DFT results

crystal; system; method; remark; log k (base 10, k in s⁻¹) for the surface reaction from the adsorbed state at 250 °C
amorphous HfO2 surface bearing 6.7 OH groups per nm²; "reaction OctPO3H2 → C8H18O3P* + H* (by O-H scission; OctPO3H2 = octylphosphonic acid), 2.39 nm² slab cell, gas phase at 10 Pa"; transition-state theory on optB88-vdW//r2SCAN+rVV10; "r2SCAN+rVV10 missed its lab check on sticking probabilities; a lower path may exist; one patch of a glass that a learned potential made; with estimated vibrations"; 12.8
amorphous SiO2 with 4.1 OH per nm²; "reaction O-H* + Ru(tmm)(CO)3 → O-Ru(CO)3(tmm·H)* (Ru(tmm)(CO)3 = tricarbonyl(trimethylenemethane)ruthenium) at a full inhibitor layer of benzoic acid (bound by PhCOOH + OH* → C7H5O2* + H2O; 3.4 per nm²), 1.45 nm² cell, gas at 10 Pa"; transition-state theory on ωB97M-V//r2SCAN+rVV10; "not checked against measurements; from a constrained structure, not a true saddle; one patch of a glass that a learned potential made; other bonds change too; the slab has a lower form; with estimated vibrations"; -16.6